Calculated properties

Compound & Space group & Theory & Volume-normalised absorption cross-section of a small spherical particle in water over 400–700 nm [μm²/μm³] & Volume-normalised absorption cross-section of a small spherical particle in water over 700–1350 nm [μm²/μm³] \\
\hline
ErMn12 & I-4m2 & r2SCAN & 14 & 4.6 \\
ScCoCuGa & F-43m & r2SCAN & 17 & 6.6 \\